Within r2SCAN+D3, S<sub>21.4</sub>Sb<sub>20</sub>Se<sub>39.6</sub>Si<sub>19</sub> glass (remark: a learned potential made the glass) is found to have a formation energy of -0.357 eV/atom.
Si<sub>0.86</sub>Sr<sub>0.14</sub>O<sub>1.86</sub> glass was studied in r2SCAN meta-GGA (remark: a learned potential made the glass), where its formation energy equals -2.957 eV/atom.
Ge<sub>23</sub>Se<sub>77</sub> glass was studied in r2SCAN+D3 (remark: a learned potential made the glass), where its formation energy equals -0.117 eV/atom.
Si<sub>0.85</sub>Y<sub>0.15</sub>O<sub>x</sub>N<sub>y</sub> glass (N/(N+O) = 0.26) was studied in r2SCAN meta-GGA (remark: a learned potential made the glass), where its formation energy equals -2.464 eV/atom.
Within r2SCAN meta-GGA, Si<sub>0.86</sub>La<sub>0.14</sub>O<sub>x</sub>N<sub>y</sub> glass (N/(N+O) = 0.19) (remark: a learned potential made the glass) is found to have a formation energy of -2.612 eV/atom.
amorphous Si77Mg23 oxynitride with 14% N was studied in r2SCAN meta-GGA (remark: a learned potential made the glass), where its formation energy equals -2.603 eV/atom.
amorphous Si92Sc8 oxide was studied in r2SCAN meta-GGA (remark: a learned potential made the glass), where its formation energy equals -2.959 eV/atom.
Within r2SCAN meta-GGA, Si<sub>0.53</sub>Ta<sub>0.41</sub>Ti<sub>0.06</sub>O<sub>x</sub>N<sub>y</sub> glass (N/(N+O) = 0.09) (remark: a learned potential made the glass) is found to have a formation energy of -2.726 eV/atom.
Within r2SCAN meta-GGA, Si<sub>0.95</sub>Ti<sub>0.05</sub>O<sub>x</sub>N<sub>y</sub> glass (N/(N+O) = 0.23) (remark: a learned potential made the glass) is found to have a formation energy of -2.400 eV/atom.
Within r2SCAN+D3, amorphous Si14Ge9Se77 (remark: a learned potential made the glass) is found to have a formation energy of -0.207 eV/atom.
amorphous As14Sb10Si9S67 was studied in r2SCAN+D3 (remark: a learned potential made the glass), where its formation energy equals -0.239 eV/atom.
Within r2SCAN meta-GGA, amorphous Si84Al11Ti5 oxide (remark: a learned potential made the glass) is found to have a formation energy of -2.934 eV/atom.
amorphous Sb24As5Te45.4S25.6 was studied in r2SCAN+D3 (remark: a learned potential made the glass), where its formation energy equals -0.040 eV/atom.
Within r2SCAN meta-GGA, amorphous Si81Ta14Ti5 oxide (remark: a learned potential made the glass) is found to have a formation energy of -2.912 eV/atom.
amorphous Ge20As10Se70 was studied in r2SCAN+D3 (remark: a learned potential made the glass), where its formation energy equals -0.119 eV/atom.
amorphous Ge32As23Se45 was studied in r2SCAN+D3 (remark: a learned potential made the glass), where its formation energy equals -0.074 eV/atom.
Ge<sub>21</sub>Sb<sub>24</sub>Se<sub>47</sub>Si<sub>8</sub> glass was studied in r2SCAN+D3 (remark: a learned potential made the glass), where its formation energy equals -0.142 eV/atom.
Within r2SCAN meta-GGA, Si<sub>0.78</sub>Sc<sub>0.22</sub>O<sub>1.89</sub> glass (remark: a learned potential made the glass) is found to have a formation energy of -3.042 eV/atom.
Within r2SCAN meta-GGA, SrO-SiO<sub>2</sub>-Al<sub>2</sub>O<sub>3</sub> glass (40.9 mol% SiO<sub>2</sub> and 10.5 mol% Al<sub>2</sub>O<sub>3</sub>, balance SrO) (remark: a learned potential made the glass) is found to have a formation energy of -3.170 eV/atom.
Within r2SCAN+D3, As<sub>20</sub>Ge<sub>26</sub>Se<sub>54</sub> glass (remark: a learned potential made the glass) is found to have a formation energy of -0.102 eV/atom.
Al<sub>2</sub>O<sub>3</sub>-SiO<sub>2</sub>-TiO<sub>2</sub> glass (39.9 mol% Al<sub>2</sub>O<sub>3</sub> and 11.2 mol% TiO<sub>2</sub>, balance SiO<sub>2</sub>) was studied in r2SCAN meta-GGA (remark: a learned potential made the glass), where its formation energy equals -3.033 eV/atom.
amorphous Ta45Si37Mg18 oxynitride with 26% N was studied in r2SCAN meta-GGA (remark: a learned potential made the glass), where its formation energy equals -2.383 eV/atom.
amorphous Mg38Si35Sc27 oxide was studied in r2SCAN meta-GGA (remark: a learned potential made the glass), where its formation energy equals -3.129 eV/atom.
Within r2SCAN+D3, Ge<sub>25</sub>Sb<sub>9</sub>Te<sub>66</sub> glass (remark: a learned potential made the glass) is found to have a formation energy of 0.040 eV/atom.